DFT results

Ga4YNdSb2 in P4/mmm, No. 123, superlattice with a 1 + 1 repeat
functional: HSE06
net magnetic moment: 0.38 μB per atom

Cu3Cs2RbP2 in R-3m, No. 166
functional: r2SCAN
mean electron effective mass: 0.52 electron masses

AuPd3Fe2 in Cmmm, No. 65
functional: PET-OMat-S (machine-learned potential)
shear modulus (Hill average): 58.13 GPa
Young's modulus (Hill average): 153.5 GPa
Poisson's ratio (Hill average): 0.320
longitudinal speed of sound in a polycrystal: 4.331 km/s
transverse speed of sound in a polycrystal: 2.228 km/s
elastic Debye temperature: 302.3 K

Pb2Sn2SSeTe2 in R3m, No. 160, superlattice with a 2 + 2 repeat
functional: HSE06
computed band gap: 0.60 eV